Compound  Space group  Case  Theory  Remark  Result
ordered InP0.6Sb0.4(100) surface  C2  4.8 Å slab  LDA  -  work function φ 4.23 eV
MoV3  Cmcm  -  PET-OMat-S (machine-learned potential)  without LO-TO splitting  maximum zone-center phonon frequency (no LO-TO splitting) 286 1/cm
Al5Rh4Ta  P4/mmm  substitutional Co on the Al site (site 1 of 3), substitution level 1/20  r2SCAN  -  average DOS within approximately ±0.4 eV of the Fermi level 0.287 states/eV per atom; spin polarisation near the Fermi level -3.45 %; net μ_spin per cell 2.576 Bohr magnetons; largest atomic spin magnetic moment 2.150 Bohr magnetons
Zr2HfSiC4(11-20) surface  P3m1  8.6 Å slab  HSE06  -  surface energy γ 1.47 J/m²
Al4Ir3Ru3Ti2  Imm2  neutral Al antisite on the Ru site (site 2 of 3), 24-atom supercell, referenced to the pure elements  PET-OMAD-S (machine-learned potential)  -  formation energy 1.38 eV
ordered In0.2Al0.8As0.4Sb0.6(010) surface  Cm  8.5 Å slab  LDA  -  ionization energy 5.13 eV
V2Te3  R-3c  neutral native Te interstitial, 30-atom host supercell, Te-rich regime  PET-OMat-S (machine-learned potential)  -  formation energy 2.09 eV
NiY2N2  I4/mmm  substitutional Co on the Ni site, substitution level 1/5  r2SCAN  -  substitutional energy 0.36 eV
Bi2Sr3  R-3  substitutional Te on the Bi site, 16.7% Te-doped  r²SCAN+D3(BJ)-ATM  -  net μ_spin per cell 1 Bohr magnetons; largest atomic spin magnetic moment 0.045 Bohr magnetons
Mo3Cu4Al4  Cm  -  r²SCAN+D3(BJ)  -  average DOS within approximately ±0.4 eV of the Fermi level 0.472 states/eV per atom
CaPtP  Pmc21  neutral Pt vacancy (site 1 of 2), 24-atom cell, from the pure elements  LDA  doubtful: it includes the strain energy of another functional's geometry  formation energy 2.49 eV
RhMnZr2(110) surface  P4/mmm  6.8 Å slab  r2SCAN  doubtful  average DOS within approximately ±0.2 eV of the Fermi level 0.897 states/eV per atom